Relaxed structures from a DFT study of the ligand transfer F* + B(CH3)3 → CH3* + BF(CH3)2, which hands CH3 to a top Ga atom (originally bonded to 3 F and 2 O) on fluorinated β-Ga2O3(010), with 11.6 F per nm²

They can include metastable forms and reference structures, such as a clean host or a free molecule. Learned potentials proposed many of the starting structures, and made any amorphous part.

A slab (BC3F32Ga48H9O56), relaxed in r2SCAN+rVV10 with the first 48 atoms held:
149
Lattice="11.595 0 0 -2.9132 11.8541 0 0 0 27.5" pbc="T T F"
F 0.421 1.846 6.002
F 6.207 1.847 6.006
F 2.45 10.017 6.001
F 8.243 10.016 6
F 1.438 5.93 6.186
F 7.235 5.929 6.186
F 4.337 5.929 6.371
F 10.134 5.93 6.371
Ga 0.072 5.023 7.224
Ga 5.868 5.022 7.224
Ga 2.802 6.839 7.224
Ga 8.6 6.838 7.224
F 1.545 0.019 7.572
F 7.342 0.02 7.572
Ga 1.18 1.976 7.566
Ga 6.975 1.976 7.567
O 1.456 3.825 7.609
F 4.438 3.794 7.647
O 7.253 3.825 7.608
F 10.237 3.793 7.646
O 1.418 8.035 7.608
O 7.216 8.034 7.609
F -1.565 8.067 7.646
F 4.232 8.066 7.645
Ga 1.692 9.885 7.566
Ga 7.489 9.884 7.566
F 1.327 11.842 7.574
F 7.126 11.844 7.573
O 0.003 5.939 8.832
O 2.871 5.923 8.832
O 5.801 5.938 8.832
O 8.669 5.922 8.832
O 2.711 2.022 8.922
O 8.508 2.022 8.923
Ga 2.882 4.02 8.894
Ga 8.68 4.019 8.893
Ga -0.009 7.841 8.893
Ga 5.79 7.84 8.894
O 0.161 9.838 8.921
O 5.959 9.839 8.92
Ga 4.268 1.071 9.055
Ga 10.066 1.071 9.054
O 0.104 1.823 9.086
O 5.9 1.823 9.087
O 2.77 10.037 9.085
O 8.567 10.038 9.085
Ga -1.396 10.79 9.053
Ga 4.402 10.79 9.053
Ga -0.034 4.849 10.321
Ga 5.766 4.85 10.323
Ga 2.906 7.014 10.321
Ga 8.707 7.01 10.322
O 4.161 3.969 10.366
O 9.956 3.969 10.373
O -1.283 7.892 10.374
O 4.513 7.89 10.374
O 1.54 3.847 10.469
O 7.336 3.845 10.472
O 1.336 8.018 10.472
O 7.134 8.011 10.467
O 4.267 0.07 10.604
O 10.064 0.061 10.588
Ga 1.343 1.856 10.562
Ga 7.134 1.855 10.564
Ga 1.531 10.012 10.565
Ga 7.33 10.003 10.559
O -1.39 11.801 10.584
O 4.408 11.798 10.587
Ga 2.991 4.074 11.878
Ga 8.784 4.073 11.891
O 0.064 5.874 11.86
O 5.867 5.867 11.866
O 2.804 5.989 11.861
O 8.607 5.986 11.862
Ga -0.11 7.79 11.892
Ga 5.689 7.778 11.888
O 2.793 2.08 11.992
O 8.59 2.083 11.983
O 0.085 9.782 11.987
O 5.878 9.773 11.981
Ga 10.164 1.083 12.129
O 0.173 1.963 12.08
O 5.971 1.953 12.087
O 2.694 9.917 12.09
O 8.503 9.899 12.075
Ga -1.489 10.78 12.124
Ga 4.308 10.778 12.129
Ga 4.365 1.072 12.171
O 4.218 4.122 13.347
O 10.024 4.105 13.366
Ga 0.055 4.862 13.391
Ga 5.856 4.854 13.404
Ga 2.813 6.997 13.395
Ga 8.61 6.998 13.394
O -1.349 7.741 13.366
O 4.446 7.739 13.363
O 1.612 3.912 13.522
O 7.418 3.909 13.537
O 1.261 7.947 13.533
O 7.061 7.961 13.514
O 1.456 0.013 13.617
O 7.273 0.001 13.623
Ga 1.457 1.913 13.56
Ga 7.255 1.903 13.56
Ga 7.22 9.946 13.55
Ga 1.426 9.966 13.579
O 7.214 11.845 13.618
O 4.326 0.017 13.694
F -0.095 2.138 14.812
F 5.731 2.115 14.807
O 8.683 2.105 14.843
F 5.966 5.986 14.847
O -0.01 9.738 14.834
F 2.989 9.701 14.8
F 8.773 9.703 14.809
O 2.889 2.134 14.859
Ga 3.124 3.973 14.864
Ga 8.945 3.955 14.883
F 0.096 5.933 14.879
F 2.78 5.904 14.892
F 8.614 5.921 14.879
Ga -0.267 7.893 14.88
Ga 5.526 7.903 14.876
O 5.806 9.743 14.855
Ga 10.059 0.905 15.227
Ga -1.404 10.928 15.21
Ga 4.419 10.939 15.231
Ga 4.279 0.945 15.334
F 4.454 4.251 16.089
F 2.925 11.81 16.109
F 8.645 11.845 16.078
F 8.697 0 16.268
F -0.11 11.821 16.26
F 4.727 7.734 16.424
F 9.673 4.087 16.465
F -0.981 7.751 16.467
H 1.796 3.587 16.585
H 3.711 1.625 17.176
H 5.425 2.247 17.362
C 2.295 4.103 17.438
H 2.053 5.166 17.375
C 4.394 2.308 17.719
B 3.863 3.825 17.668
H 1.714 3.701 18.276
H 4.44 5.876 18.332
C 4.615 4.838 18.623
H 4.398 1.871 18.722
H 5.696 4.674 18.651
H 4.251 4.724 19.65

A slab (BC3F32Ga48H9O56), relaxed in r2SCAN+rVV10 with the first 48 atoms held:
149
Lattice="11.595 0 0 -2.9132 11.8541 0 0 0 27.5" pbc="T T F"
F 0.421 1.846 6.002
F 6.207 1.847 6.006
F 2.45 10.017 6.001
F 8.243 10.016 6
F 1.438 5.93 6.186
F 7.235 5.929 6.186
F 4.337 5.929 6.371
F 10.134 5.93 6.371
Ga 0.072 5.023 7.224
Ga 5.868 5.022 7.224
Ga 2.802 6.839 7.224
Ga 8.6 6.838 7.224
F 1.545 0.019 7.572
F 7.342 0.02 7.572
Ga 1.18 1.976 7.566
Ga 6.975 1.976 7.567
O 1.456 3.825 7.609
F 4.438 3.794 7.647
O 7.253 3.825 7.608
F 10.237 3.793 7.646
O 1.418 8.035 7.608
O 7.216 8.034 7.609
F -1.565 8.067 7.646
F 4.232 8.066 7.645
Ga 1.692 9.885 7.566
Ga 7.489 9.884 7.566
F 1.327 11.842 7.574
F 7.126 11.844 7.573
O 0.003 5.939 8.832
O 2.871 5.923 8.832
O 5.801 5.938 8.832
O 8.669 5.922 8.832
O 2.711 2.022 8.922
O 8.508 2.022 8.923
Ga 2.882 4.02 8.894
Ga 8.68 4.019 8.893
Ga -0.009 7.841 8.893
Ga 5.79 7.84 8.894
O 0.161 9.838 8.921
O 5.959 9.839 8.92
Ga 4.268 1.071 9.055
Ga 10.066 1.071 9.054
O 0.104 1.823 9.086
O 5.9 1.823 9.087
O 2.77 10.037 9.085
O 8.567 10.038 9.085
Ga -1.396 10.79 9.053
Ga 4.402 10.79 9.053
Ga -0.034 4.849 10.321
Ga 5.766 4.85 10.323
Ga 2.906 7.014 10.321
Ga 8.708 7.01 10.322
O 4.161 3.969 10.366
O 9.956 3.969 10.373
O -1.283 7.893 10.374
O 4.513 7.891 10.374
O 1.54 3.847 10.47
O 7.335 3.845 10.472
O 1.337 8.019 10.472
O 7.134 8.011 10.467
O 4.266 0.071 10.605
O 10.064 0.06 10.588
Ga 1.343 1.857 10.562
Ga 7.134 1.855 10.564
Ga 1.531 10.013 10.566
Ga 7.329 10.003 10.559
O -1.39 11.801 10.584
O 4.409 11.798 10.587
Ga 2.991 4.074 11.878
Ga 8.783 4.073 11.891
O 0.064 5.874 11.859
O 5.866 5.867 11.866
O 2.804 5.989 11.86
O 8.607 5.985 11.862
Ga -0.109 7.79 11.892
Ga 5.689 7.778 11.888
O 2.794 2.08 11.994
O 8.59 2.082 11.982
O 0.084 9.783 11.987
O 5.878 9.773 11.981
Ga 10.164 1.083 12.129
O 0.174 1.964 12.08
O 5.971 1.952 12.087
O 2.693 9.918 12.091
O 8.502 9.899 12.075
Ga -1.49 10.781 12.124
Ga 4.309 10.778 12.128
Ga 4.365 1.071 12.174
O 4.217 4.122 13.348
O 10.024 4.105 13.367
Ga 0.055 4.862 13.389
Ga 5.856 4.853 13.404
Ga 2.813 6.998 13.393
Ga 8.61 6.997 13.394
O -1.349 7.739 13.366
O 4.447 7.74 13.364
O 1.612 3.913 13.522
O 7.417 3.908 13.536
O 1.26 7.947 13.531
O 7.061 7.96 13.514
Ga 7.219 9.946 13.549
O 1.455 0.012 13.616
O 7.274 0 13.623
Ga 1.458 1.913 13.561
Ga 7.256 1.903 13.559
Ga 1.425 9.968 13.58
O 7.214 11.845 13.617
O 4.325 0.02 13.699
F -0.094 2.137 14.814
F 5.732 2.115 14.804
O 8.684 2.104 14.842
F 5.967 5.985 14.846
O -0.011 9.736 14.832
F 2.989 9.7 14.8
F 8.771 9.701 14.809
O 2.887 2.136 14.864
Ga 3.122 3.976 14.865
Ga 8.944 3.955 14.884
F 0.097 5.931 14.879
F 2.78 5.907 14.891
F 8.613 5.92 14.879
Ga -0.266 7.891 14.879
Ga 5.526 7.902 14.877
O 5.805 9.743 14.855
Ga 10.059 0.904 15.227
Ga -1.406 10.925 15.208
Ga 4.419 10.938 15.23
Ga 4.277 0.948 15.342
F 4.45 4.256 16.092
F 2.927 11.81 16.11
F 8.645 11.844 16.077
F 8.698 -0.001 16.268
F -0.111 11.815 16.258
F 4.734 7.731 16.427
F 9.663 4.086 16.47
F -0.978 7.749 16.467
H 1.783 3.636 16.572
H 3.599 1.618 17.21
H 5.343 2.21 17.244
C 2.288 4.13 17.435
H 2.067 5.198 17.384
C 4.343 2.281 17.685
B 3.85 3.816 17.664
H 1.696 3.726 18.264
H 4.47 5.842 18.369
H 5.705 4.607 18.649
C 4.627 4.794 18.634
H 4.443 1.85 18.685
H 4.271 4.662 19.662

A slab (CF31Ga48H3O56), relaxed in r2SCAN+rVV10 with the first 48 atoms held:
139
Lattice="11.595 0 0 -2.9132 11.8541 0 0 0 27.5" pbc="T T F"
F 0.421 1.846 6.002
F 6.207 1.847 6.006
F 2.45 10.017 6.001
F 8.243 10.016 6
F 1.438 5.93 6.186
F 7.235 5.929 6.186
F 4.337 5.929 6.371
F 10.134 5.93 6.371
Ga 0.072 5.023 7.224
Ga 5.868 5.022 7.224
Ga 2.802 6.839 7.224
Ga 8.6 6.838 7.224
F 1.545 0.019 7.572
F 7.342 0.02 7.572
Ga 1.18 1.976 7.566
Ga 6.975 1.976 7.567
O 1.456 3.825 7.609
F 4.438 3.794 7.647
O 7.253 3.825 7.608
F 10.237 3.793 7.646
O 1.418 8.035 7.608
O 7.216 8.034 7.609
F -1.565 8.067 7.646
F 4.232 8.066 7.645
Ga 1.692 9.885 7.566
Ga 7.489 9.884 7.566
F 1.327 11.842 7.574
F 7.126 11.844 7.573
O 0.003 5.939 8.832
O 2.871 5.923 8.832
O 5.801 5.938 8.832
O 8.669 5.922 8.832
O 2.711 2.022 8.922
O 8.508 2.022 8.923
Ga 2.882 4.02 8.894
Ga 8.68 4.019 8.893
Ga -0.009 7.841 8.893
Ga 5.79 7.84 8.894
O 0.161 9.838 8.921
O 5.959 9.839 8.92
Ga 4.268 1.071 9.055
Ga 10.066 1.071 9.054
O 0.104 1.823 9.086
O 5.9 1.823 9.087
O 2.77 10.037 9.085
O 8.567 10.038 9.085
Ga -1.396 10.79 9.053
Ga 4.402 10.79 9.053
Ga 5.758 4.846 10.32
Ga -0.038 4.855 10.326
Ga 2.908 7.007 10.329
Ga 8.711 7.013 10.317
O 4.148 3.976 10.378
O 9.958 3.966 10.373
O -1.28 7.899 10.372
O 4.513 7.892 10.38
O 7.332 3.847 10.467
O 1.534 3.856 10.47
O 1.345 8.029 10.484
O 7.132 8.004 10.461
Ga 7.325 9.996 10.547
O 4.269 0.073 10.609
O 10.061 0.05 10.58
Ga 1.341 1.861 10.563
Ga 7.134 1.859 10.562
Ga 1.538 10.02 10.576
O -1.392 11.802 10.582
O 4.412 11.798 10.58
O 8.628 5.979 11.847
Ga 2.969 4.078 11.897
Ga 8.785 4.063 11.891
O 0.076 5.893 11.86
O 5.851 5.856 11.871
O 2.819 6.005 11.883
Ga -0.106 7.803 11.889
Ga 5.695 7.767 11.892
O 2.774 2.08 11.987
O 8.584 2.076 11.98
O 0.085 9.79 11.995
O 5.887 9.763 11.981
Ga 10.15 1.072 12.122
O 5.97 1.942 12.075
O 0.156 1.958 12.07
O 2.689 9.938 12.134
O 8.519 9.874 12.052
Ga -1.488 10.79 12.123
Ga 4.316 10.774 12.106
Ga 4.35 1.087 12.184
O 4.217 4.085 13.364
O 10.03 4.124 13.369
Ga 5.857 4.81 13.386
Ga 0.063 4.883 13.397
Ga 2.831 7.02 13.416
Ga 8.658 6.966 13.387
O -1.318 7.75 13.375
O 4.459 7.795 13.391
O 1.609 3.924 13.507
O 7.44 3.916 13.508
O 7.085 7.893 13.481
Ga 7.278 9.918 13.515
Ga 1.413 1.901 13.562
Ga 7.222 1.897 13.571
O 1.307 8.014 13.591
Ga 1.384 10.033 13.593
O -1.534 11.843 13.626
O 4.36 11.826 13.621
O 7.159 11.825 13.599
O 4.272 0.061 13.714
F -0.127 2.124 14.79
F 5.757 2.14 14.755
O 8.658 2.106 14.843
F 8.779 9.648 14.807
O 2.783 2.12 14.859
Ga 3.123 3.95 14.876
Ga 8.946 3.956 14.879
F 2.805 5.912 14.879
F 5.904 5.894 14.877
F 8.598 5.917 14.888
F 0.118 5.963 14.875
Ga 5.612 7.819 14.87
Ga -0.233 7.935 14.896
O 5.979 9.659 14.873
O -0.003 9.791 14.874
F 2.983 9.983 15.096
Ga 4.615 10.808 15.124
Ga 10.009 0.919 15.208
Ga -1.488 10.908 15.235
Ga 4.131 0.979 15.41
F 8.347 11.783 16.099
F 8.479 0.003 16.279
F 2.284 0.022 16.445
F 3.936 4.067 16.417
F -1.008 7.767 16.449
F 4.778 7.774 16.404
F 9.676 4.073 16.457
C 5.031 0.454 17.028
H 6.102 0.656 16.969
H 1.921 11.261 17.247
H 4.623 1.061 17.836

A slab (BC3F32Ga48H9O56), relaxed in r2SCAN+rVV10 with the first 48 atoms held:
149
Lattice="11.595 0 0 -2.9132 11.8541 0 0 0 27.5" pbc="T T F"
F 0.421 1.846 6.002
F 6.207 1.847 6.006
F 2.45 10.017 6.001
F 8.243 10.016 6
F 1.438 5.93 6.186
F 7.235 5.929 6.186
F 4.337 5.929 6.371
F 10.134 5.93 6.371
Ga 0.072 5.023 7.224
Ga 5.868 5.022 7.224
Ga 2.802 6.839 7.224
Ga 8.6 6.838 7.224
F 1.545 0.019 7.572
F 7.342 0.02 7.572
Ga 1.18 1.976 7.566
Ga 6.975 1.976 7.567
O 1.456 3.825 7.609
F 4.438 3.794 7.647
O 7.253 3.825 7.608
F 10.237 3.793 7.646
O 1.418 8.035 7.608
O 7.216 8.034 7.609
F -1.565 8.067 7.646
F 4.232 8.066 7.645
Ga 1.692 9.885 7.566
Ga 7.489 9.884 7.566
F 1.327 11.842 7.574
F 7.126 11.844 7.573
O 0.003 5.939 8.832
O 2.871 5.923 8.832
O 5.801 5.938 8.832
O 8.669 5.922 8.832
O 2.711 2.022 8.922
O 8.508 2.022 8.923
Ga 2.882 4.02 8.894
Ga 8.68 4.019 8.893
Ga -0.009 7.841 8.893
Ga 5.79 7.84 8.894
O 0.161 9.838 8.921
O 5.959 9.839 8.92
Ga 4.268 1.071 9.055
Ga 10.066 1.071 9.054
O 0.104 1.823 9.086
O 5.9 1.823 9.087
O 2.77 10.037 9.085
O 8.567 10.038 9.085
Ga -1.396 10.79 9.053
Ga 4.402 10.79 9.053
Ga -0.045 4.859 10.334
Ga 5.756 4.85 10.325
Ga 2.915 7.009 10.325
Ga 8.714 7.006 10.325
O 4.148 3.975 10.382
O 9.947 3.972 10.392
O -1.277 7.892 10.382
O 4.516 7.898 10.378
O 1.529 3.857 10.47
O 7.33 3.853 10.47
O 1.341 8.012 10.474
O 7.137 8.006 10.466
O 4.264 0.065 10.596
O 10.065 0.053 10.578
Ga 1.342 1.865 10.56
Ga 7.135 1.865 10.563
Ga 1.535 10.01 10.563
Ga 7.329 9.996 10.554
O -1.393 11.804 10.577
O 4.414 11.804 10.577
Ga 2.962 4.077 11.898
Ga 8.768 4.071 11.92
O 0.039 5.866 11.891
O 5.845 5.873 11.869
O 2.815 5.997 11.872
O 8.629 5.995 11.874
Ga -0.09 7.787 11.898
Ga 5.697 7.785 11.894
O 2.779 2.078 11.977
O 8.577 2.077 11.983
O 0.101 9.785 11.99
O 5.894 9.778 11.983
Ga 10.152 1.086 12.106
O 5.966 1.938 12.079
O 0.168 1.958 12.083
O 2.708 9.915 12.087
O 8.507 9.888 12.071
Ga -1.482 10.767 12.099
Ga 4.321 10.78 12.106
Ga 4.351 1.077 12.159
O 4.196 4.092 13.379
O 9.969 4.081 13.445
Ga 0.009 4.829 13.418
Ga 5.822 4.849 13.396
Ga 2.842 7.004 13.409
Ga 8.656 7.028 13.389
O -1.321 7.82 13.384
O 4.463 7.792 13.382
O 1.584 3.908 13.517
O 7.381 3.913 13.485
O 7.082 7.949 13.514
O 1.292 7.969 13.534
Ga 7.249 9.983 13.546
O 10.131 0.033 13.611
Ga 1.447 1.863 13.551
Ga 7.212 1.865 13.565
Ga 1.45 10.012 13.564
O -1.461 11.803 13.612
O 4.37 11.807 13.626
O 4.323 0.05 13.683
O 2.797 2.091 14.839
F 5.744 2.095 14.809
F -0.025 2.06 14.877
O 8.59 2.107 14.865
Ga 3.079 3.94 14.881
Ga 8.755 3.988 14.926
F 0.101 5.945 14.879
F 2.785 5.915 14.878
F 5.913 5.943 14.87
F 8.667 5.967 14.879
Ga -0.184 7.896 14.879
Ga 5.599 7.879 14.876
O 5.925 9.736 14.888
O 0.123 9.764 14.917
F 2.923 9.806 14.899
F 8.722 9.762 14.863
Ga 10.027 1.055 15.171
Ga -1.351 10.797 15.171
Ga 4.49 10.793 15.183
Ga 4.223 1.012 15.348
F 9.93 4.013 16.411
F 3.858 4.063 16.435
F -0.997 7.797 16.421
F 4.723 7.801 16.383
F 10.169 0.024 16.545
F 7.645 4.187 16.481
F -1.51 11.775 16.582
F 4.305 11.78 16.585
C 4.385 0.338 17.137
H 1.612 11.113 17.15
H 5.245 0.818 17.598
B 8.759 4.127 17.567
H 8.972 6.347 17.553
H 3.466 0.595 17.659
H 8.541 1.893 17.662
C 8.697 2.755 18.315
C 8.904 5.518 18.258
H 9.606 2.581 18.894
H 9.798 5.55 18.886
H 8.048 5.698 18.914
H 7.867 2.764 19.028

A slab (BC3F32Ga48H9O56), relaxed in r2SCAN+rVV10 with the first 48 atoms held:
149
Lattice="11.595 0 0 -2.9132 11.8541 0 0 0 27.5" pbc="T T F"
F 0.421 1.846 6.002
F 6.207 1.847 6.006
F 2.45 10.017 6.001
F 8.243 10.016 6
F 1.438 5.93 6.186
F 7.235 5.929 6.186
F 4.337 5.929 6.371
F 10.134 5.93 6.371
Ga 0.072 5.023 7.224
Ga 5.868 5.022 7.224
Ga 2.802 6.839 7.224
Ga 8.6 6.838 7.224
F 1.545 0.019 7.572
F 7.342 0.02 7.572
Ga 1.18 1.976 7.566
Ga 6.975 1.976 7.567
O 1.456 3.825 7.609
F 4.438 3.794 7.647
O 7.253 3.825 7.608
F 10.237 3.793 7.646
O 1.418 8.035 7.608
O 7.216 8.034 7.609
F -1.565 8.067 7.646
F 4.232 8.066 7.645
Ga 1.692 9.885 7.566
Ga 7.489 9.884 7.566
F 1.327 11.842 7.574
F 7.126 11.844 7.573
O 0.003 5.939 8.832
O 2.871 5.923 8.832
O 5.801 5.938 8.832
O 8.669 5.922 8.832
O 2.711 2.022 8.922
O 8.508 2.022 8.923
Ga 2.882 4.02 8.894
Ga 8.68 4.019 8.893
Ga -0.009 7.841 8.893
Ga 5.79 7.84 8.894
O 0.161 9.838 8.921
O 5.959 9.839 8.92
Ga 4.268 1.071 9.055
Ga 10.066 1.071 9.054
O 0.104 1.823 9.086
O 5.9 1.823 9.087
O 2.77 10.037 9.085
O 8.567 10.038 9.085
Ga -1.396 10.79 9.053
Ga 4.402 10.79 9.053
Ga 5.756 4.84 10.318
Ga -0.038 4.857 10.328
Ga 2.908 7.012 10.321
Ga 8.704 7.012 10.316
O 4.148 3.965 10.379
O 9.956 3.97 10.378
O -1.289 7.902 10.364
O 4.515 7.886 10.375
O 1.53 3.85 10.471
O 7.332 3.843 10.472
O 1.339 8.023 10.47
O 7.129 8.005 10.461
Ga 7.328 9.997 10.549
O 4.264 0.077 10.602
O 10.06 0.053 10.579
Ga 1.347 1.854 10.559
Ga 7.135 1.853 10.572
Ga 1.536 10.022 10.569
O -1.393 11.794 10.593
O 4.409 11.797 10.591
Ga 2.966 4.074 11.897
Ga 8.777 4.068 11.893
O 5.848 5.846 11.867
O 0.055 5.899 11.865
O 2.805 5.992 11.863
O 8.612 5.984 11.852
Ga -0.109 7.813 11.864
Ga 5.69 7.763 11.889
O 2.778 2.077 11.988
O 8.592 2.086 11.987
O 0.092 9.789 11.998
O 5.878 9.771 11.971
Ga 10.152 1.073 12.116
O 0.175 1.935 12.08
O 5.981 1.945 12.105
O 2.702 9.933 12.084
O 8.505 9.881 12.062
Ga -1.489 10.777 12.139
Ga 4.316 10.792 12.15
Ga 4.361 1.089 12.164
O 4.204 4.083 13.382
O 10.009 4.147 13.377
Ga 5.841 4.828 13.397
Ga 0.045 4.892 13.403
Ga 2.818 7.001 13.395
Ga 8.612 6.996 13.378
O 4.445 7.748 13.364
O -1.355 7.781 13.354
O 1.592 3.944 13.504
O 7.406 3.897 13.544
O 7.037 7.91 13.475
O 1.274 7.978 13.523
Ga 7.198 9.938 13.507
Ga 1.424 1.869 13.556
Ga 7.245 1.874 13.6
Ga 1.48 10.024 13.598
O 7.249 11.845 13.603
O 4.332 0.058 13.689
O -1.462 11.792 13.683
O 4.416 11.833 13.661
O 2.76 2.107 14.843
F -0.121 2.219 14.777
Ga -0.204 7.94 14.792
F 8.674 9.607 14.787
O 5.864 9.692 14.843
F 2.976 9.763 14.791
F 5.732 2.068 14.866
O 8.683 2.106 14.857
Ga 3.076 3.945 14.872
Ga 8.919 3.955 14.884
F 2.755 5.927 14.879
F 5.881 5.915 14.878
F 8.576 5.942 14.874
F 0.061 6.014 14.904
Ga 5.539 7.86 14.871
O 0.034 9.786 14.899
Ga 10.121 0.951 15.195
Ga 4.205 0.987 15.339
Ga -1.535 10.768 15.265
Ga 4.591 10.916 15.299
F 0.107 0.101 16.029
F -1.254 7.794 16.323
F 6.145 11.792 16.286
F 3.825 4.078 16.444
F 9.682 4.161 16.443
F 4.79 7.744 16.443
F 3.54 11.67 16.472
C 3.828 0.381 17.127
F -1.457 10.06 17.058
H 1.102 8.873 17.232
H 1.207 11.203 17.285
H 2.772 0.537 17.352
B -1.106 8.682 17.648
H 4.416 1.02 17.787
C 0.412 8.617 18.045
H 8.339 8.349 18.105
H 0.671 7.615 18.396
C 9.315 8.242 18.584
H 9.429 7.2 18.886
H 0.635 9.305 18.865
H 9.303 8.846 19.495
